| Crystal | System | Theory | Remark | log10 of the net rate per site in s⁻¹ at 150 °C, for this reaction in the absence of competing ones | log10 of the net rate per site in s⁻¹ at 250 °C, for this reaction in the absence of competing ones | log10 of the net rate per site in s⁻¹ at 350 °C, for this reaction in the absence of competing ones |
|---|---|---|---|---|---|---|
| a-SiO2 slab with 4.1 surface OH per nm² | reaction O-[C5H13O2Si]* + Hf(NMe2)4 → O-Hf(NMe2)3* + [C5H13O2Si]NMe2 (Hf(NMe2)4 = tetrakis(dimethylamido)hafnium) at a full inhibitor layer of trimethoxy(propyl)silane (bound by Si(nPr)(OMe)3 + H* → SiC5H13O2* + CH4O; 2.8 per nm²), A = 1.45 nm², P = 10 Pa | transition-state theory on rev-vdW-DF2//r2SCAN+rVV10 | not checked against measurements; one patch of a glass that a learned potential made; the slab has a lower form; with estimated vibrations | -35.2 | -29.5 | -25.6 |